Computed values

## β-Si<sub>3</sub>N<sub>4</sub>(10-10) with 4.5 NH<sub>2</sub>/nm² and 4.5 NH/nm², band of the free N-H stretch of hydrogen-bonded NH2 bonded to Hf and Si (one mode per cell) at the reacting site after the step N-H* + HfCl4 → N-HfCl3* + HCl, computational cell 1.3 nm² in area
r2SCAN+rVV10 results
remark: the product may have lower forms
mean length of the stretching bonds: 1.018 Å
Cartesian force constant between the bond's two atoms (along the bond): 39.6 eV/Å²